Computed values

According to r2SCAN+rVV10, a Se atom (bonded to 2 H, and to Ti of the surface) of intact adsorbed H2Se on pristine (001) facet of C54-type TiSi2 (adsorbate coverage of 0.64 per nm²) (remark: the thin slab distorts; the surface is metastable, as it has a lower form; at best metastable, as a reacted form is lower) has a minimum Se–H bond length of 1.47 angstrom, a longest Se-H bond distance of 1.48 angstrom, a Se(adsorbate)-Ti(surface) bond distance of 2.72 angstrom and a height along the surface normal, measured from the adsorbate-free slab's topmost heavy atom of 2.7 angstrom.